| compound | system | theory | remark | result |
|---|---|---|---|---|
| gas-phase ligand exchange between Al(C₂H₅)F₂ and Zn(C₂H₅)₂ to form Al(C₂H₅)₂F and Zn(C₂H₅)F | - | r2SCAN-D4 on a saddle from the learned potential OrbMol-v2 | not checked against measurements; DFT didn't confirm this saddle | transition-state electronic energy relative to the separated reactants (singlet path, step 1 of 2) -20.1 kJ/mol |
| gas-phase conversion of IrHF₅ to IrH₂F₄ via protonolysis by H₂ with release of HF | - | ωB97M-V on a saddle from the learned potential OrbMol-v2 | not checked against measurements; DFT didn't confirm this saddle; a far lower saddle may exist; strong spin-orbit coupling is left out | transition-state electronic energy relative to the separated reactants (doublet path, step 2 of 2) 21.5 kJ/mol |
| vapor-phase oxidative addition (OA) step CuI + CH₃CH₂I → Cu(C₂H₅)I₂ | - | ωB97M-V on a saddle from the learned potential OrbMol-v2 | not checked against measurements; DFT didn't confirm this saddle; backside and radical paths weren't searched | transition-state electronic energy relative to the separated reactants (singlet path) -24.1 kJ/mol |
| the gas-phase insertion SnCl4 + SiHCl → Sn(SiHCl2)Cl3 | - | PW6B95-D3(BJ) on a saddle from the learned potential OrbMol-v2 | not checked against measurements; DFT didn't confirm this saddle | transition-state electronic energy relative to the separated reactants (singlet path) -30.1 kJ/mol |
| the gas-phase protolysis Ti(N(CH3)2)3Cp + HCl → Ti(N(CH3)2)3Cl + CpH | - | PBE0-D3(BJ) on a saddle from the learned potential OrbMol-v2 | not checked against measurements; DFT didn't confirm this saddle | transition-state electronic energy relative to the separated reactants (singlet path) 81.2 kJ/mol |
| gas-phase oxygen atom transfer (OAT) reaction of MoBr₄ with N₂O forming MoOBr₄ and N₂ | - | PW6B95-D3(BJ) on a saddle from the learned potential OrbMol-v2 | not checked against measurements; DFT didn't confirm this saddle; a far lower saddle may exist | transition-state electronic energy relative to the separated reactants (triplet path) 159.0 kJ/mol |
| gas-phase ligand exchange Rh(acac)(cod) + AlH(CH3)2 → RhH(cod) + Al(acac)(CH3)2 | acac: acetylacetonate, cod: 1,5-cyclooctadiene | r2SCAN-D4 on a saddle from the learned potential OrbMol-v2 | not checked against measurements; DFT didn't confirm this saddle | transition-state electronic energy relative to the separated reactants (singlet path, step 2 of 2) -123.3 kJ/mol |
| gas-phase ligand exchange between Ta(CH₃)₃Br₂ and Al(CH₃)₃ to form Ta(CH₃)₄Br and Al(CH₃)₂Br | - | ωB97M-V on a saddle from the learned potential OrbMol-v2 | not checked against measurements; DFT didn't confirm this saddle | transition-state electronic energy relative to the separated reactants (singlet path) -36.4 kJ/mol |